Crystal & Symmetry & Case & Theory & Remark & Result \\
\hline
Si3H8* → SiH3SiHSiH3* + H* step on CsCl-type RuSi(110) with Ru/Si termination and a PF3 precoverage of 3.1 nm⁻² & - & lateral cell area: 0.97 nm² & rev-vdW-DF2 & this method missed its lab check on clean surfaces' barriers & energy of the transition state relative to the gas-phase reactant -1.66 eV; energy of the transition state less that on the clean surface, both relative to the gas 1.53 eV \\
α-Al2O3 & - & Ca(Al)-Ca(Al), charge -1, spin 1/2, about C1 symmetry, nucleus: Al with 6 O at 1.82 to 1.97 Å, 1.92 Å from the atom with the most spin & r2SCAN on HSE06 geometries & the isotropic part lacks core polarization & isotropic ²⁷Al hyperfine coupling a -15.7 MHz; axial ²⁷Al hyperfine coupling b (A∥ = a + 2b) 0.57 MHz \\
CoCp2 adsorbed on bare NiSi(010), in the setting Pnma, whose b is the shortest axis & - & coverage 0.89 per nm², intact & r2SCAN+rVV10 & partly dissociated, with a bond stretched by over 18%; the thin slab distorts; the surface is metastable, as it has a lower form; a bond of the surface opens & shortest bond from adsorbate Co to surface Si 2.29 Å; shortest bond from adsorbate C to surface Ni 2.27 Å; largest change in Co-C bond length on adsorption 2.134 Å; largest change in C-C bond length on adsorption 0.090 Å; largest change in C-H bond length on adsorption 0.074 Å \\
H2PO4⁻-induced Si–O scission of Si(NH2)3-OSiH3 (SiON cluster model) in water & - & 3 additional explicit water molecules, 1 M etchant, associative mechanism & r2SCAN-D4/SMD//B3LYP-D4 & this method missed its lab check; probably overstates the barrier, as another protonated group would leave first & Gibbs energy barrier at 25 °C (largest rise from the reactants or any minimum reached first) 96.3 kJ/mol; log10 of the Eyring rate per bond in s⁻¹ (25 °C, 1 mol/L of etchant) -4.1 \\
cubic CoSi2 & Fm-3m & Cr(Co) & PBEsol on r2SCAN geometries & not checked against measurements & solution energy (against bulk Cr and bulk Co) 2.65 eV \\
the reactant complex of the gas-phase reaction MoCp2 + B(OH)(OSiH3)2 → MoH(OB(OSiH3)2)Cp2 & - & triplet; second reactant: a molecular model of boron's hydroxyl; surface modeled: silica & r2SCAN-D4//ωB97X-D3(BJ) & not checked against measurements & enthalpy at 298 K relative to the separated reactants -30.6 kJ/mol \\
AlSb (F-43m) with Mg on 1.56% of the Al sites (2.7×10²⁰ cm⁻³) & - & periodic array of neutral dopants, at the undoped r2SCAN+rVV10 lattice, no spin-orbit coupling & r²SCAN & not checked against measurements & band velocity relative to the undoped band's (corrected for the array's band folding, at the Fermi surface) 0.95; spectral weight kept by the unfolded band (at the Fermi surface) 92 %; share of the band on Mg (at the Fermi surface) 0.4 %; share of the band on the replaced atom before doping (at the Fermi surface) 0.2 % \\
rutile GeO2 & P42/mnm & Os on Ge's site, in its lowest form at each charge & DD-r2SCAN & the spin is unsure; not checked against measurements & relaxation volume (charge +1, Fermi level at the valence band top) 5.3 Å³; relaxation volume (charge +1, Fermi level at the conduction band bottom) 13.7 Å³ \\
gas-phase dissociative electron attachment e⁻ + AsMe2(OtBu) → AsMe(OtBu) + CH3⁻ & - & - & CCSD(T)//ωB97X-D3(BJ) & not checked against measurements & thermochemical threshold energy at 0 K 2.64 eV \\
a-In-Zn-O (cation ratio In:Zn = 2:1) & - & In atom (neighbours O at 2.05, 2.16, 2.16, 2.19 and 2.25 Å; nearest metal In at 3.02 Å; 2.42 Å from the defect) at an O vacancy (charge +2; the missing O was bonded to 2 In and 2 Zn; nearest metals Zn at 2.0 Å, In at 2.2 Å, Zn at 2.3 Å, In at 2.4 Å and In at 3.6 Å) & r²SCAN & such values missed their lab check, which had only other elements; a learned potential made the glass; includes a lasting rearrangement of the glass; the sign means little, as η is near 1 & quadrupole coupling C_Q of ¹¹⁵In -288 MHz; field-gradient asymmetry η 0.95 \\
amorphous oxide with a metal composition of In:Ga:Zn = 4:1:1 & - & In atom (bonded to 6 O; 3.73 Å from the defect) at an O vacancy with one H 3.5 Å away (charge -1; as H on metal; the missing O was bonded to 2 In and 1 Ga; the metals nearest to the vacant site are In at 1.7 Å, In at 1.8 Å, In at 2.1 Å, In at 3.0 Å and In at 3.6 Å) & r²SCAN & such values missed their lab check, which had only other elements; a learned potential made the glass; it may ionize in a larger cell; metals trap two of the electrons, and in HSE06 such forms are almost never as stable as charge +1 & quadrupole coupling C_Q of ¹¹⁵In -134 MHz; field-gradient asymmetry η 0.69 \\
intragranular diffusion of Pt in bulk Ir & - & - & RPBE & the same calculation in r2SCAN missed its lab check & migration barrier of the pair of substitutional Pt and a vacancy on Ir sites 2.49 eV \\